DFT results

With rev-vdW-DF2, we obtain for the band of the Si-Cl stretch of Cl bonded to Si (one mode per cell) at the reacting site after the step O-SiMe3* + SiH2Cl2 → O-SiH2Cl* + SiMe3Cl (earlier: SiMe3(NMe2) binds at O-H and loses NMe2 as HNMe2) on Q³ α-cristobalite SiO2(101) surface (4.9 SiOH nm⁻²) (A_cell = 1.6 nm²) (remark: not checked against measurements; the product may have lower forms) an IIR per cell (E ⊥ surface) of 4.3 km/mol.